{"formula": "B20 GaPt(001) surface", "case": "d_slab = 7.5 Å", "xc": "DFT-r2SCAN", "theoretical band gap [eV]": 0.00, "experiment": "bulk GaPt (B20, P213): band gap 0 eV (a metal, no gap)"}
{"formula": "chalcopyrite SnZnAs2(110) surface", "sg": "I-42d, no. 122", "case": "d_slab = 6.2 Å", "xc": "SCAN", "electron affinity [eV]": 4.90}
{"formula": "PbSb2O6-type CaSb2O6", "sg": "P-31m", "case": "(11-20) surface, 10.5 Å film", "xc": "DFT-r2SCAN", "theoretical band gap [eV]": 2.32, "experiment": "bulk CaSb2O6 (layered structure, P-31m): band gap 3.6 eV"}
{"formula": "In4AlGaP4As2", "sg": "Cm", "xc": "revPBE+D3(BJ)", "volume [Å³ per atom]": 24.3}